Computed values

## tetragonal AlInHgTe₄ (space group I4̄, no. 82), neutral Al on the In site (AlIn), 35-atom cell, from the pure elements
PBEsol results
formation enthalpy: -0.2 eV